cyclo[CH2CH2CH2CH2CH2] adsorbed on Al-terminated D023-ZrAl3(110); detailed balance with unit sticking on r2SCAN+rVV10//rev-vdW-DF2 (remark: the same calculation in rev-vdW-DF2 missed its lab check on binding energies); log10 of the desorption rate constant in s⁻¹ at 200 °C: 12.0; log10 of the desorption rate constant in s⁻¹ at 300 °C: 12.5; log10 of the desorption rate constant in s⁻¹ at 400 °C: 12.9
O2 on Ir(100); detailed balance with unit sticking on RPBE//rev-vdW-DF2 (remark: the same calculation in rev-vdW-DF2 missed its lab check on binding energies); log10 of the desorption rate constant in s⁻¹ at 200 °C: 3.2; log10 of the desorption rate constant in s⁻¹ at 300 °C: 5.5; log10 of the desorption rate constant in s⁻¹ at 400 °C: 7.1
Al(N(CH3)2)2Cl* on Al-terminated NiAl(100); detailed balance with unit sticking on RPBE//rev-vdW-DF2 (remark: the same calculation in rev-vdW-DF2 missed its lab check on binding energies); log10 of the desorption rate constant in s⁻¹ at 200 °C: -0.2; log10 of the desorption rate constant in s⁻¹ at 300 °C: 3.3; log10 of the desorption rate constant in s⁻¹ at 400 °C: 5.7
SiF3N(CH3)2 adsorbed on Si-terminated C54-TiSi2(111); detailed balance with unit sticking on r2SCAN+rVV10//rev-vdW-DF2 (remark: the same calculation in rev-vdW-DF2 missed its lab check on binding energies); log10 of the desorption rate constant in s⁻¹ at 400 °C: 12.8
AlHI2 adsorbate on Ni2Al3(10-11), Al-terminated; detailed balance with unit sticking on RPBE//rev-vdW-DF2 (remark: the same calculation in rev-vdW-DF2 missed its lab check on binding energies); log10 of the desorption rate constant in s⁻¹ at 200 °C: -2.1; log10 of the desorption rate constant in s⁻¹ at 300 °C: 1.2; log10 of the desorption rate constant in s⁻¹ at 400 °C: 3.5
Al/Ru-terminated RuAl(110) with adsorbed CH3CCH; detailed balance with unit sticking on RPBE//rev-vdW-DF2 (remark: the same calculation in rev-vdW-DF2 missed its lab check on binding energies); log10 of the desorption rate constant in s⁻¹ at 200 °C: -4.2; log10 of the desorption rate constant in s⁻¹ at 300 °C: -0.4; log10 of the desorption rate constant in s⁻¹ at 400 °C: 2.2
cyclic adsorbate cyclo[CH2CH2CH2CH2CH2] on a Rh(100) slab; detailed balance with unit sticking on r2SCAN+rVV10//rev-vdW-DF2 (remark: the same calculation in rev-vdW-DF2 missed its lab check on binding energies); log10 of the desorption rate constant in s⁻¹ at 200 °C: 7.1; log10 of the desorption rate constant in s⁻¹ at 300 °C: 8.7; log10 of the desorption rate constant in s⁻¹ at 400 °C: 9.7
AlCl adsorbed on Al/Cu-terminated θ-CuAl2 (101) slab; detailed balance with unit sticking on rev-vdW-DF2 (remark: this method missed its lab check on binding energies); log10 of the desorption rate constant in s⁻¹ at 200 °C: -3.9; log10 of the desorption rate constant in s⁻¹ at 300 °C: -0.6; log10 of the desorption rate constant in s⁻¹ at 400 °C: 1.8
SiF3CH3 adsorbed on Co/Si-terminated CoSi2(110); detailed balance with unit sticking on optB88-vdW//rev-vdW-DF2 (remark: the same calculation in rev-vdW-DF2 missed its lab check on binding energies); log10 of the desorption rate constant in s⁻¹ at 200 °C: 11.9; log10 of the desorption rate constant in s⁻¹ at 300 °C: 12.4; log10 of the desorption rate constant in s⁻¹ at 400 °C: 12.7
TaCp(CO)4 adsorbed on N-terminated ε-TaN(10-11); detailed balance with unit sticking on rev-vdW-DF2 (remark: this method missed its lab check on binding energies); log10 of the desorption rate constant in s⁻¹ at 200 °C: -20.4; log10 of the desorption rate constant in s⁻¹ at 300 °C: -13.4; log10 of the desorption rate constant in s⁻¹ at 400 °C: -8.4
AlH2(iPr-amd) adsorbed on Cu(111), iPr-amd: N,N'-diisopropylacetamidinate; detailed balance with unit sticking on rev-vdW-DF2 (remark: this method missed its lab check on binding energies; some starts fell apart, so it may be short-lived); log10 of the desorption rate constant in s⁻¹ at 200 °C: -0.6; log10 of the desorption rate constant in s⁻¹ at 300 °C: 2.5
CH2CNH on the Ni/Si-terminated NiSi(010) surface (b < a < c setting); detailed balance with unit sticking on optB88-vdW//rev-vdW-DF2 (remark: the same calculation in rev-vdW-DF2 missed its lab check on binding energies); log10 of the desorption rate constant in s⁻¹ at 200 °C: -10.4; log10 of the desorption rate constant in s⁻¹ at 300 °C: -5.4; log10 of the desorption rate constant in s⁻¹ at 400 °C: -1.9